Calculations on ScIrNiGa [P63mc] with hybrid DFT (HSE06) yield a theoretical band gap of 0.00 eV. With DD-RSH-CAM, we obtain for ZrMo2O8 [P-3m1] (+2% uniaxial strain along [1-100]) a theoretical band gap of 6.14 eV. With hybrid DFT (HSE06), we obtain for ordered Ca3Sn0.5Si0.5O [P4/mmm] (ordered P4/mmm structure with 67% unlike-atom pairs) a theoretical band gap of 0.42 eV. Calculations on ordered MgHf0.5Zr0.5N2 [P2/m] with GLLB-SC yield a theoretical band gap of 2.69 eV. Calculations on Ag4Au5Cu [P2/m] with hybrid DFT (HSE06) yield a theoretical band gap of 0.00 eV. Calculations on ordered Al0.5Ga0.5Te [P4/nmm] ((001)-plane biaxial strain: -1%) with rev-vdW-DF2 yield a theoretical band gap of 0.00 eV. Calculations on ordered CdSe0.5Te0.5 [Pmmn] with OFR2 yield a theoretical band gap of 0.00 eV. Calculations on LiAgPb2S3 [Cm] with HSE12s+SOC yield a theoretical band gap of 1.04 eV. Calculations on Sr4GeTeSe4 [I4/m] (constrained to the Ca4GeTeSe4 lattice) with hybrid DFT (HSE06) yield a theoretical band gap of 1.89 eV. Measurements on unstrained TiO2 (brookite, Pbca) find a band gap of 3.0 eV. With vdW-DF-cx, we obtain for brookite TiO2 [Pbca] (+1.5% uniaxial strain along [100]) a theoretical band gap of 2.21 eV. Experiment gives unstrained CdS (hexagonal, P63mc) a band gap of 2.42 eV. Calculations on rock-salt CdS [Fm-3m] (+3.6% biaxial strain in the (111) plane) with DFT (LDA) yield a theoretical band gap of 0.00 eV. Calculations on NaAu3ZrTe4 [Imm2] with hybrid DFT (HSE06) yield a theoretical band gap of 1.22 eV.